Computed values

1. trimethylchlorosilane (TMCS) adsorbed on clean Au(111), 0.86 intact molecules per nm²: r²SCAN+rVV10 (remark: the real surface's reconstruction is left out) shortest Cl-Au bond length between adsorbate and surface 3.01 Å, largest Δr(Si–Cl) upon adsorption 0.024 Å
2. ZrO2:Zn,Mo (6.25 and 6.25 cat%, respectively) in the monoclinic P21/c phase, σ = 0, single SQS configuration, Zr28Zn2Mo2O64: r²SCAN+rVV10 (remark: not checked against measurements) Hill bulk modulus, BH 153 GPa, Hill shear modulus, GH 83 GPa
3. ferroelectric Pca2_1 ZrO2(001) film sandwiched between Mo(110) electrodes under short-circuit conditions, 8 cation planes thick, bcc Mo strained to fit the film, abrupt single-domain model, polarization counted from cubic fluorite, with 1/2 O added and 1/2 H added for each outermost cation at its top interface: LDA on r²SCAN+rVV10 geometries (remark: not checked against measurements; such voltages were far off in lab checks, mostly with the wrong sign) top-minus-bottom electron barrier asymmetry at D = 0, expressed as a voltage -0.10 V
4. amorphous SiO2 surface with 4.1 OH groups per square nanometer, reaction O-H* + O-Al(OH)2* → (O)2Al(OH)* + H2O (condensation; following O-H* + AlMe3 → O-AlMe2* + CH4 and then O-AlMe2* + H2O → O-AlMe(OH)* + CH4 and then O-AlMe(OH)* + H2O → O-Al(OH)2* + CH4; the grafted Al is bonded to one O and one OH of the surface), cell area 1.45 nm²: r²SCAN+rVV10 (remark: one patch of a glass that a learned potential made) saddle-point distance R(H···O) of the bond formed in the reaction 1.29 Å, saddle-point distance R(O···H) of the bond broken in the reaction 1.20 Å, saddle-point distance R(Al···O) of the bond broken in the reaction 1.80 Å, imaginary wavenumber of the transition state (lower limit) 966 cm-1
5. electron-impact appearance of py⁺ from gaseous Fe(CO)3(py), with neutral Fe(CO)3 and 2 e⁻ as co-products, py: pyridine: r²SCAN-D4//ωB97X-D3(BJ) (remark: not checked against measurements) thermodynamic energy threshold E_thr at 0 K 10.34 eV
6. antipolar orthorhombic (Pbca) ZrO2 with Lu on 6.25% of the cation sites and compensating vacancies on 1.56% of the O sites, clamped to the polar phase's (111) plane at -2% biaxial strain, in its own lowest orientation, one quasi-random Zr30Lu2O63 cell: HSE06 on r²SCAN+rVV10 geometries (remark: not checked against measurements) energy referenced to the polar Pca21 film -5.7 meV per formula unit
7. Ge(100)-2×1 saturated with one SH and one H per dimer (SH groups aligned on one side of the row), gain peak (mostly the antisymmetric C-H stretch of CH3 bonded to N; the higher in wavenumber of 2 such) in the infrared difference spectrum (after less before, reacting groups only, field normal to the surface, 20 cm-1 line width) of the step S-H* + Hf(NMe2)4 → S-Hf(NMe2)3* + HNMe2, 1.3 nm² surface cell: r²SCAN+rVV10 (remark: the product may have lower forms) harm. freq. 3085 cm-1
8. the aqueous cleavage of the Si-O bond of SiF3-OSiH3 (a cluster model of SiO2) by water, 2 further explicit waters, in pure water, associative path: ωB97M-V/SMD//B3LYP-D4 (remark: this method missed its lab check) gas-phase electronic component of the free-energy barrier at 25 °C -4.4 kJ/mol, continuum solvation correction ΔΔG_solv to the free-energy barrier at 25 °C -22.0 kJ/mol, zero-point energy contribution to the Gibbs free energy of activation at 25 °C 10.0 kJ/mol, finite-temperature enthalpy correction to the Gibbs free energy barrier (without ZPVE) at 25 °C -4.5 kJ/mol, entropic barrier −TΔS‡ at 25 °C 52.9 kJ/mol
9. reaction Ru(C6H6)(tmm)* → Ru(C6H6)* + tmm* on Ru(0001) precovered with 7.5 CO per nm², 1.59 nm² cell, tmm: trimethylenemethane: harmonic transition-state theory on r²SCAN+rVV10//rev-vdW-DF2 (remark: the same calculation in rev-vdW-DF2 missed its lab check on clean surfaces' barriers; the path may rise further; only an estimate, as no saddle converged; may be too fast, as any rise to the separated fragments isn't counted) decadic logarithm of the forward rate coefficient in s⁻¹ at 200 °C -31.2, decadic logarithm of the forward rate coefficient in s⁻¹ at 300 °C -23.7, decadic logarithm of the forward rate coefficient in s⁻¹ at 400 °C -18.4, log10 of the unblocked reaction probability per gas-surface encounter at 300 °C (no blocking by the layer) -22.5
10. bare amorphous Al2O3, C atom (in C2H5S; bonded to 2 H, C and S) of reacted EtSH (split into C2H5S (on Al) and H (on O)), coverage 0.90 per nm²: r²SCAN on r²SCAN+rVV10 geometries (remark: one small patch, and a learned potential made the glass; other products may be lower) ground-state q_Bader(C) -0.08 e, Bader charge on core-ionised C, counting the hole's positive charge -1.08 e, adsorbate Bader electron gain in the core-hole state (overstates charge transfer) 0.11
11. fivefold site on the (01-12) surface of FeF3, reaction Fe* + 3 F* + 2 SiCl4(g) → Fe vacancy + FeFCl2(g) + 2 SiFCl3(g) at a top Fe atom (originally bonded to 5 F), 1.33 nm² supercell: r²SCAN+rVV10 (remark: this method missed its lab check on which materials etch) energy of the overall reaction per atom removed 3.17 eV
12. stibnite (Sb2S3), substitutional Mn impurity at the Sb site, at the 4c position, 5 × S at ⟨d⟩ = 2.70 Å: r²SCAN+rVV10 (remark: this charge state isn't settled) nearest-neighbor Mn-S distance (charge state +1) 2.21 Å, distance of the Mn atom from the lattice site, charge +1 0.52 Å, nearest-neighbor Mn-S distance (charge state 0) 2.41 Å, distance of the Mn atom from the lattice site, charge 0 0.44 Å, nearest-neighbor Mn-S distance (charge state -1) 2.40 Å, distance of the Mn atom from the lattice site, charge -1 0.44 Å
13. otherwise clean GaN(10-10) surface, reaction CH3* + H* → CH4(g) (recombinative desorption) at two top atoms that face each other across a trough (Ga-CH3 and N-H), 1.32 nm² supercell: RPBE//r²SCAN+rVV10 (remark: not checked against measurements) reaction energy with products at infinite separation 0.57 eV, pre-desorption reaction energy (to adsorbed products) 0.69 eV, desorption energy of the volatile product -0.11 eV
14. the reaction N2H4* → 2 NH2* on Mo(321) precovered with 2.4 (Cp) per nm², 1.67 nm² cell: rev-vdW-DF2 (remark: this method missed its lab check on clean surfaces' barriers; the layer has a lower arrangement that the search missed; any barrier to entering the layer is left out) ETS − E(gas-phase reactant) -1.12 eV
15. cubic diamond (C), substitutional Ti atom, overall spin moment 0 μB when the defect charge is 0, 1 μB when it is -1: r²SCAN (remark: this method missed its lab check) (0/-) thermodynamic transition level above the valence band edge 3.69 eV, (0/-) thermodynamic transition level below the conduction band edge 0.67 eV
16. ordered Hf0.5Zr0.5O2 (Pc, monoclinic), W–vacancy defect pair (W_Hf–V_O), polar orthorhombic phase, Hf and Zr in alternate (001) planes, charge +1, spin 1/2, on the O site with 2 Hf and 2 Zr at a mean 2.19 Å, about C1 symmetry, nucleus: Zr with 7 O at 2.02 to 2.27 Å, 3.44 Å from the atom with the most spin: r²SCAN on HSE06 geometries N↑ − N↓ in the atom's Voronoi cell 0.009 electrons
17. Ta4N5 (I4/m, tetragonal), substitutional Y impurity at the Ta site: optB86b-vdW on r²SCAN geometries (remark: not checked against measurements) solution energy of Y relative to bulk Y and bulk Ta -0.29 eV
18. bare Cu(111) slab, C atom (in C5O5W; bonded to O and W, and to Cu of the surface; one of 2 alike) of the adsorbed product of the step W(CO)6 → W(CO)5* + CO*, adsorbed at a surface density of 1.14 × 10¹⁴ per cm²: PBEsol ΔSCF on r²SCAN+rVV10 geometries (remark: its lab check passed, but had no case like this; the product may have lower forms) C 1s binding energy (referenced to the Fermi level, calibrated to one measured line) 286.02 eV
19. C vacancy near the SiO2 interface on both polar faces of 4H-SiC (model 3), in 4H-SiC, 1.2 Å from Si-face SiO2/4H-SiC(0001) interface 1, site coordinated by 4 Si: r²SCAN (remark: one site in one model; shallow levels aren't counted; the defect moves or rebonds away from this site) favoured charge state with the Fermi energy at the 4H-SiC VBM 2 e, q at EF = E_CBM (4H-SiC) -2 e
20. amorphous Ga-Zn oxide (Ga:Zn = 5:1), O atom (neighbours Ga at 1.82 Å (which has 4 O), Ga at 1.84 Å (4 O), Zn at 2.00 Å (3 O)), defect-free, quenched sample 6, 1 eV broadening, energy scale calibrated to ZnO's measured peak: r²SCAN with half a core hole (remark: not checked against measurements; a learned potential made the glass) O K-edge XAS peak cross-section (1st of 4 peaks) 1.11 Mb, O K-edge absorption cross section at the 2nd of 4 peaks 1.32 Mb, peak absorption cross section σ_peak at the oxygen K edge (3rd peak out of 4) 0.69 Mb, oxygen K-edge X-ray absorption cross section at peak 4 of 4 0.36 Mb
21. an intermediate of the gas-phase protolysis Ru(CH3)Cp(CO)2 + CH3CH2OH → Ru(CH3CH2O)Cp(CO)2 + CH4, singlet, in which the incoming O or N is bound to a CO's carbon, off the path: ωB97X-D3(BJ) scissile Ru–C bond distance 2.58 Å, Mayer bond order of the Ru–C bond broken in the reaction 0.25, scissile H–O bond distance 2.95 Å, Mayer bond order of the H–O bond broken in the reaction 0.00, Ru-O bond distance (bond that forms during the reaction) 2.88 Å, Ru–O Mayer BO (bond made in the reaction) 0.00
22. gaseous Si(NHtBu)2, name: bis(tert-butylamido)silicon: binary-encounter-Bethe (BEB) theory on G0W0 levels//ωB97X-D3(BJ) (remark: not checked against measurements) total electron-impact ionization cross section at 70 eV 32.5 Å², total electron-impact ionization cross section at 100 eV 31.3 Å², total electron-impact ionization cross section at 200 eV 24.4 Å², total electron-impact ionization cross section at 500 eV 14.1 Å², total electron-impact ionization cross section at 1000 eV 8.53 Å²
23. aqueous [Hf(C6H4NO2)(OH)3(H2O)2], capped octahedral, singlet, ligand bound by 1 carboxyl O and 1 ring N; ligand, in any protonation state: picolinate: ωB97M-V/SMD//B3LYP-D4 with no outer waters Wiberg index of the hafnium–carboxyl oxygen bond 0.44, Hf–N(ring) Wiberg bond index 0.32, smallest Wiberg bond order among the Hf–OH bonds 0.74, highest Wiberg bond index (WBI) between Hf and a hydroxide ligand 0.78, lowest Hf–OH2 Wiberg bond index 0.29, largest Hf–O(water) Wiberg bond index 0.30
24. the reactant complex of the gas-phase abstraction WF6 + GeH3 → WF5 + GeH3F, doublet: ωB97M-V//ωB97X-D3(BJ) (remark: not checked against measurements; strong spin-orbit coupling is left out) H_rel (298 K, separated reactants as zero) -0.8 kJ/mol
25. the reaction Hf(NH2)I3* → Hf(NH)I3* + H* on Hf/N-terminated HfN(100): harmonic transition-state theory on r²SCAN+rVV10//rev-vdW-DF2 (remark: the same calculation in rev-vdW-DF2 missed its lab check on barriers) decadic logarithm of the forward rate coefficient in s⁻¹ at 200 °C 0.1, decadic logarithm of the forward rate coefficient in s⁻¹ at 300 °C 2.4, decadic logarithm of the forward rate coefficient in s⁻¹ at 400 °C 4.0, base-10 logarithm of the per-site reverse rate constant in s⁻¹ at 300 °C and unit coverages -3.8
26. an extra Ar atom in amorphous WSi2, mean over cells: r²SCAN (remark: not checked against measurements; a site's energy may be too low, if the glass itself settled; a cell of the glass isn't fully settled; a most stable site has a host atom moved to another place, and a lower one may have been missed; a learned potential made the glass) zero-point correction to the solution energy at the most stable site (from Ar gas) 0.04 eV
27. indium zinc oxide (amorphous, 2 In per 1 Zn), In atom (bonded to 6 O; 3.87 Å from the defect) at an O vacancy holding one H (charge -1; as H on metal; the missing O was bonded to 3 In; nearest metals In at 1.7 Å, In at 1.9 Å, In at 2.2 Å, In at 3.3 Å and In at 3.7 Å): r²SCAN (remark: such values missed their lab check, which had only other elements; a learned potential made the glass; it may ionize in a larger cell; metals trap two of the electrons, and in HSE06 such forms are almost never as stable as charge +1) ¹¹⁵In nuclear quadrupole coupling constant (C_Q) -306 MHz, quadrupolar asymmetry 0.44
28. bare Ta(110) slab, C atom (in C3H9Si; bonded to 3 H and Si, and to Ta of the surface; one of 2 alike) of reacted SiMe3Cl (split into C3H9Si (on Ta) and Cl (on Ta)), adsorbed at a surface density of 0.81 × 10¹⁴ per cm²: r²SCAN ΔSCF on r²SCAN+rVV10 geometries (remark: not checked against measurements; other products may be lower) BE(C 1s) + Φ(adsorbate-free surface) − BE(C 1s, C bonded to 3 H and Si in SiMe3Cl gas) -1.35 eV, initial-state part of the C 1s shift (relative to C bonded to 3 H and Si in gaseous SiMe3Cl, after adding the adsorbate-free surface's work function) 1.57 eV, final-state (screening) part of the C 1s shift (relative to C bonded to 3 H and Si in gaseous SiMe3Cl, after adding the adsorbate-free surface's work function) -2.92 eV
29. m-HfO2, In–Si defect pair (In_Hf–Si_Hf), global-minimum configuration found for each charge state: HSE (remark: not checked against measurements) charge-state -1 relaxation volume, Fermi level pinned to the valence band edge 3.2 Å³, V_rel (q = -1, EF = CBM) 3.1 Å³, strain derivative of the defect formation energy, dE_f/dε, for biaxial tension in the (001) plane, q = -1, EF at the VBM 7 meV/%, strain derivative of the defect formation energy under uniaxial tension along [100], charge state -1, Fermi level at the VBM -100 meV/%
30. Si(100)-(2×1), with one H on each dimer atom, C atom (in C5H5; bonded to H and 2 C; one of 4 alike) of the adsorbed product of the step Si-H* + CoCp2 → Si-C5H5* + CoH(C5H5), coverage 0.85 per nm²: HSE06 ΔSCF on r²SCAN+rVV10 geometries (remark: not checked against measurements; the product may have lower forms) XPS chemical shift of C 1s vs. C bonded to 4 H in CH4(g) -2.05 eV
31. Pca2₁ HfO2 with 12.5% Tm on cation sites, compensated by vacancies on 3.12% of O sites, unstressed, one Hf28Tm4O62 SQS, uniform polarization inversion, SA-type oxygen displacement across the cation planes, Pbcm structure on the path: r²SCAN (remark: not checked against measurements) polarisation switching barrier 191.3 meV per formula unit, energy of the polarization-reversed state with respect to the starting state, for a fixed dopant arrangement 20.1 meV per formula unit, spontaneous polarization Ps (half the switched charge along c) 70.4 μC/cm2
32. Ga vacancy with added 2 H near the interface of Si3N4 on the polar faces of Al0.25Ga0.75N, site in Al0.25Ga0.75N, distance to interface 1 = 3.2 Å, Al0.25Ga0.75N(0001) metal face next to Si3N4: HISS (remark: one site in one model; not checked against measurements) total binding energy with respect to 2 isolated H atoms (positive = stable), with the charge state held at 0 9.73 eV, total binding energy with respect to 2 isolated H atoms (positive = stable), with the charge state held at -1 9.81 eV, dissociation energy into 2 free H atoms, Fermi level at midgap of Al0.25Ga0.75N 9.81 eV, dissociation energy into 2 free H atoms, Fermi level at the CBM of Al0.25Ga0.75N 5.91 eV